Computed values

Formula & Space group & Theory & Result \\
\hline
Cu1 Fe1 La1 O6 Zn1 & Pc & r2SCAN+U & electric field gradient V_zz at La -15.1 ×10²¹ V/m²; lanthanum electric field gradient (EFG) asymmetry parameter 0.69; absolute value of eQV_zz/h at the lanthanum nucleus 75.0 MHz; highest ν_NQR(La) 15.3 MHz; electric field gradient V_zz at Cu -14.0 ×10²¹ V/m²; copper electric field gradient (EFG) asymmetry parameter 0.02 \\
Ba2 Pt3 Rh1 Sb4 & P-4m2 & DFT (r2SCAN) & ħω_p 4.04 eV; r.m.s. Fermi speed 5.06 ×10⁵ m/s; interconnect figure of merit ρλ 16.6 ×10⁻¹⁶ Ω m²; lowest free-carrier plasma energy 1.96 eV; largest principal plasma frequency 4.75 eV; ρλ product along the best axis 12.0 ×10⁻¹⁶ Ω m² \\
K2 Na3 O6 Os1 & C2/m & DFT (r2SCAN) & nearest-neighbour bond length d(Os–O) 1.85 angstrom; nearest-neighbour bond length d(Na–O) 2.31 angstrom; nearest-neighbour bond length d(K–O) 2.60 angstrom \\
La1 O2 Sb1 Y1 & I4mm & DFT (r2SCAN) & formation energy per atom -2.9 eV/atom \\
Ca1 N4 Zn1 Zr2 & Cmcm & DFT (r2SCAN) & 3d orbital population per Zn atom (occupied states) 9.9; centre of gravity of the occupied Zn 3d states with respect to the top of the valence band -6.58 eV; 4d orbital population per Zr atom (occupied states) 2.1; centre of gravity of the occupied Zr 4d states with respect to the top of the valence band -3.18 eV; 2p orbital population per N atom (occupied states) 4.4; centre of gravity of the occupied N 2p states with respect to the top of the valence band -2.51 eV \\
Al1 As2 K1 Rb2 & Ibam & r2SCAN+rVV10 & compression modulus 20 GPa \\
Al9 La1 Ni1 & P63/mmc & DFT (r2SCAN) & 3p orbital population per Al atom (occupied states) 2.1; centre of gravity of the occupied Al 3p states with respect to the Fermi energy -3.98 eV \\
As3 Ca1 Pd4 & P4/mmm & DFT (r2SCAN) & ε_2^inter(0.5 eV) 45; ε_2^inter(0.75 eV) 26; ε_2^inter(1 eV) 25; ε_2^inter(1.25 eV) 16; ε_2^inter(1.5 eV) 11; ε_2^inter(2 eV) 11 \\